Simulation summary

We ran LAK ΔSCF on r2SCAN geometries on a Ga atom (with a share of the trapped electrons; neighbours O at 1.86, 1.87 and 2.01 Å; nearest metal Ga at 2.38 Å; 4.33 Å from the defect) at an O vacancy holding one H (charge -1; as H on metal; the missing O was bonded to 3 Ga; nearest metals Ga at 1.8 Å, Ga at 1.9 Å, Ga at 2.3 Å, Zn at 3.1 Å and Zn at 3.2 Å) in amorphous Ga-Zn-O with Ga:Zn = 1:1 (remark: not checked against measurements; a learned potential made the glass; metals trap two of the electrons, and in HSE06 such forms are almost never as stable as charge +1; without the cell's charged background, about 0.2 eV higher per unit of positive charge) and found that its Ga 2p chemical shift in binding energy, referenced to the average of all Ga sites in the defect-free film is -0.39 eV.
We ran HSE06 ΔSCF on r2SCAN geometries on a Ga atom (neighbours O at 1.83, 1.86, 1.88 and 1.95 Å; nearest metal Ga at 2.96 Å; 2.15 Å from the defect) at an O vacancy (charge +2; the missing O was bonded to 1 In, 2 Ga and 1 Zn; nearest metals Ga at 2.1 Å, In at 2.2 Å, Ga at 2.3 Å, Zn at 2.4 Å and Ga at 3.6 Å) in a-InGaZnO$_{4}$ cooled at a rate of 270 × 10¹² K/s (remark: not checked against measurements; a learned potential made the glass; without the cell's charged background, about 0.2 eV higher per unit of positive charge) and found that its Ga 2p chemical shift in binding energy, referenced to the average of all Ga sites in the defect-free film is 1.01 eV.
When a Ga atom (with a share of the trapped electrons; neighbours O at 1.91, 1.94, 1.96 and 2.17 Å; nearest metal Ga at 2.96 Å; 1.65 Å from the defect) at an O vacancy (charge 0; the missing O was bonded to 3 Ga; nearest metals Ga at 1.5 Å, Ga at 1.7 Å, Ga at 2.3 Å, Ga at 3.1 Å and Zn at 3.1 Å) in amorphous phase of In-Ga-Zn-O with 1:4:1 cation stoichiometry is calculated with LAK ΔSCF on r2SCAN geometries (remark: not checked against measurements; a learned potential made the glass), the Ga 2p chemical shift in binding energy, referenced to the average of all Ga sites in the defect-free film is -0.13 eV.
When a substitutional lithium impurity at the gallium site ($\mathrm{Li_{Ga}}$) in beta-Ga$_{2}$O$_{3}$ in No. 12 (charge -2, on the Ga site with 6 O at 1.94 to 2.07 Å, atom: Ga with 6 O at 1.87 to 2.16 Å, 3.0 Å from the defect) is calculated with r2SCAN ΔSCF (remark: such values missed their lab check, which had only other elements), the ΔE$_{B}$(Ga 2p) relative to the same site in the perfect lattice is -0.98 eV, the ΔE$_{B}$(Ga 2p) relative to the perfect-crystal Ga site average is -1.02 eV, the Ga 2p initial-state CLS vs. the equivalent site in defect-free bulk is -0.98 eV and the ΔE$_{B}$(Ga 2p) due to final-state effects (vs. the same site in the pristine host) is 0.00 eV.
We ran HSE06 ΔSCF on r2SCAN geometries on a Ga atom (with a share of the trapped electrons; neighbours O at 1.85, 2.01 and 2.08 Å; nearest metal Zn at 2.57 Å; 1.59 Å from the defect) at an O vacancy holding one H (charge -1; as H on metal; the missing O was bonded to 1 In, 1 Ga and 1 Zn; nearest metals Zn at 1.5 Å, Ga at 1.6 Å, In at 2.4 Å, Ga at 3.1 Å and Zn at 3.3 Å) in amorphous phase of In-Ga-Zn-O with 1:3:2 cation stoichiometry (remark: not checked against measurements; a learned potential made the glass; the structure isn't a minimum in HSE06; metals trap two of the electrons, and in HSE06 such forms are almost never as stable as charge +1; without the cell's charged background, about 0.2 eV higher per unit of positive charge) and found that its Ga 2p chemical shift in binding energy, referenced to the average of all Ga sites in the defect-free film is -0.52 eV.
When an arsenic–arsenic defect pair ($\mathrm{As_{N}}$–$\mathrm{As_{N}}$) in wurtzite GaN (charge +2, atom: Ga with 2 N at 1.85 Å, 2 As at 2.33 Å and 1 Ga at 2.70 Å, 2.3 Å from the defect) is calculated with HSE06 ΔSCF on r2SCAN geometries (remark: such values missed their lab check, which had only other elements), the binding-energy shift of the Ga 2p photoemission peak from its position in the defect-free material is 1.36 eV.
We ran r2SCAN ΔSCF on a Ga atom (with a share of the trapped electrons; neighbours O at 1.87, 1.88 and 1.89 Å; nearest metal Ga at 2.55 Å; 1.83 Å from the defect) at an O vacancy (charge 0; the missing O was bonded to 2 Ga and 1 Zn; nearest metals Ga at 1.5 Å, Ga at 1.8 Å, Ga at 3.2 Å, Zn at 3.3 Å and Zn at 3.4 Å) in amorphous phase of In-Ga-Zn-O with 1:1:2 cation stoichiometry (remark: not checked against measurements; a learned potential made the glass; includes a lasting rearrangement of the glass) and found that its Ga 2p chemical shift in binding energy, referenced to the average of all Ga sites in the defect-free film is -0.60 eV.
We ran PBEsol ΔSCF on r2SCAN geometries on a hydrogen–oxygen defect pair ($\mathrm{H_{i}}$–$\mathrm{O_{As}}$) in zinc-blende GaAs in No. 216 (charge +2, atom: Ga with 1 O at 2.05 Å and 3 As at 2.42 to 2.50 Å, 2.1 Å from the defect) (remark: such values missed their lab check, which had only other elements; one k-point can split like atoms by about 0.3 eV) and found that its binding-energy shift of the Ga 2p photoemission peak from its position in the defect-free material is 0.79 eV.
When a Ga atom (with a share of the trapped electrons; neighbours O at 1.85, 1.90 and 1.91 Å; nearest metal Ga at 2.37 Å; 4.1 Å from the defect) at an O vacancy holding one H (charge -1; as H on metal; the missing O was bonded to 1 Ga and 3 Zn; nearest metals Ga at 1.8 Å, Zn at 1.9 Å, Zn at 2.2 Å, Zn at 2.6 Å and Zn at 3.3 Å) in amorphous In-Ga-Zn oxide (In:Ga:Zn = 1:3:6) is calculated with LAK ΔSCF on r2SCAN geometries (remark: not checked against measurements; a learned potential made the glass; metals trap two of the electrons, and in HSE06 such forms are almost never as stable as charge +1; without the cell's charged background, about 0.2 eV higher per unit of positive charge), the Ga 2p chemical shift in binding energy, referenced to the average of all Ga sites in the defect-free film is -0.31 eV.
When the nearest metal to an H on metal at interstitial H (charge -1) in amorphous In-Ga oxide (In:Ga = 1:5) is calculated with HSE06 ΔSCF on r2SCAN geometries (remark: not checked against measurements; a learned potential made the glass; without the cell's charged background, about 0.2 eV higher per unit of positive charge; some sites include a lasting rearrangement of the glass; most sites probably have a lower form), the Ga 2p binding energy minus its mean value in the defect-free film (averaged over 8 Ga sites) is -0.52 eV, the lowest Ga 2p chemical shift from the mean gallium binding energy in the defect-free film (8 sites where the atom is gallium) is -0.68 eV and the highest gallium 2p binding-energy shift among the 8 sites occupied by gallium, with that element's mean in the defect-free film taken as zero is -0.30 eV.
When a Ga atom (bonded to 3 O at 1.80 to 1.82 Å and 1 F at 1.88 Å; bonded to the added F; 3.3 Å into the amorphous InGaZnO4 from the interface) at an O vacancy with added F (charge +1; 2.6 Å into the amorphous InGaZnO4 from the interface) in a stack of amorphous HfO2 on amorphous InGaZnO4 is calculated with PBEsol ΔSCF on HSE06 geometries (remark: atoms' shifts narrowly missed their lab check; one small model of the interface; includes a wider rearrangement of the stack), the ΔBE (Ga 2p, same atom, with defect minus without) is 0.71 eV, the ΔE$_{B}$^initial(Ga 2p) vs. the same atom without the defect is 0.60 eV and the final-state contribution to the Ga 2p core-level shift relative to the same atom without the defect is 0.11 eV.
When a Ga atom (neighbours O at 1.87, 1.88 and 1.91 Å; H at 1.52 Å; nearest metal Ga at 3.01 Å; 1.52 Å from the defect) at interstitial H (charge -1; as H on metal; nearest metals Ga at 1.5 Å, Zn at 2.2 Å, Zn at 2.3 Å, Zn at 2.9 Å and Zn at 3.4 Å) in amorphous Ga-Zn-O with Ga:Zn = 1:2 is calculated with r2SCAN ΔSCF (remark: not checked against measurements; a learned potential made the glass; usually not the lowest form at this charge; without the cell's charged background, about 0.2 eV higher per unit of positive charge), the Ga 2p chemical shift in binding energy, referenced to the average of all Ga sites in the defect-free film is -0.17 eV.
When a Ga atom (neighbours O at 1.85, 1.87 and 1.88 Å; H at 1.54 Å; nearest metal Ga at 3.00 Å; 1.54 Å from the defect) at an O vacancy holding one H (charge -1; as H on metal; the missing O was bonded to 2 In and 1 Ga; nearest metals In at 1.8 Å, In at 2.1 Å, Ga at 2.1 Å, In at 3.7 Å and Ga at 3.7 Å) in amorphous In-Ga oxide (In:Ga = 1:1) is calculated with HSE06 ΔSCF on r2SCAN geometries (remark: not checked against measurements; a learned potential made the glass; metals trap two of the electrons, and in HSE06 such forms are almost never as stable as charge +1; without the cell's charged background, about 0.2 eV higher per unit of positive charge), the Ga 2p chemical shift in binding energy, referenced to the average of all Ga sites in the defect-free film is -0.41 eV.
We ran HSE06 ΔSCF on a Ga atom (bonded to 3 O at 1.85 to 1.98 Å and 1 Zn at 2.48 Å; 5.2 Å from the defect's centre; 1.1 Å into the amorphous In3GaZn2O8 from the interface) at an O vacancy with added H (charge +1; 0.4 Å into the amorphous HfO2 from the interface) in a stack of amorphous HfO2 on amorphous In3GaZn2O8 (remark: atoms' shifts narrowly missed their lab check; one small model of the interface; atoms move off their sites; the passivant doesn't stay bonded at the defect) and found that its Ga 2p XPS peak shift toward higher binding energy from the average position inside the amorphous In$_{3}$GaZn$_{2}$O$_{8}$ before the defect is introduced is -0.18 eV.
When a Ga atom (with a share of the trapped electrons; neighbours O at 1.85, 1.96 and 1.98 Å; nearest metal Zn at 2.46 Å; 2.91 Å from the defect) at an O vacancy holding one H (charge -1; as H on metal; the missing O was bonded to 2 In and 1 Ga; nearest metals In at 1.9 Å, In at 2.1 Å, Ga at 2.9 Å, In at 3.1 Å and Ga at 3.2 Å) in amorphous In-Ga-Zn oxide (In:Ga:Zn = 4:2:3) is calculated with HSE06 ΔSCF on r2SCAN geometries (remark: not checked against measurements; a learned potential made the glass; it may ionize in a larger cell; metals trap two of the electrons, and in HSE06 such forms are almost never as stable as charge +1; includes a lasting rearrangement of the glass; without the cell's charged background, about 0.2 eV higher per unit of positive charge), the Ga 2p chemical shift in binding energy, referenced to the average of all Ga sites in the defect-free film is -0.65 eV.
We ran LAK ΔSCF on r2SCAN geometries on a Ga atom (neighbours O at 1.86, 1.90 and 1.99 Å; H at 1.57 Å; nearest metal Ga at 3.06 Å; 1.57 Å from the defect) at an O vacancy holding two H (charge 0; as two H on metals; the missing O was bonded to 3 Ga; nearest metals Ga at 1.6 Å, Ga at 2.2 Å, Ga at 3.1 Å, Zn at 3.2 Å and Ga at 3.3 Å) in amorphous Ga-Zn-O with Ga:Zn = 2:1 (remark: not checked against measurements; a learned potential made the glass) and found that its Ga 2p chemical shift in binding energy, referenced to the average of all Ga sites in the defect-free film is 0.09 eV.